First-principles data

According to r²SCAN, the (110) surface of Sc2Ta3Ge4 (space group P2_1/c, monoclinic) has a surface energy of 1.96 J/m2.
At the r²SCAN level, the (100) surface of Ni13Zn3 (space group Amm2, orthorhombic) shows a surface energy of 2.14 J/m2.
At the r²SCAN level, the (01-1) surface of CsAs2Te4 (space group P1) shows a surface energy of 0.12 J/m2.
According to r2SCAN+rVV10, the (100) surface of La3Pt8Ga3 (space group Pnnm, orthorhombic) has a surface energy of 1.33 J/m2.
At the GGA-PBEsol level, the (20-1) surface of Zr4Co2In5 (space group P2/m, monoclinic) (NSP calculation) shows a surface energy of 1.35 J/m2.
At the r²SCAN level, the (10-11) surface of HfZr3O (space group R-3, rhombohedral) shows a surface energy of 2.03 J/m2.
According to r2SCAN+rVV10, the (111) surface of Hf2CuAs (space group P21/m) has a surface energy of 1.86 J/m2.
According to r2SCAN+rVV10, the (21-31) surface of GdMgIn (space group P-62m, hexagonal) has a surface energy of 1.24 J/m2.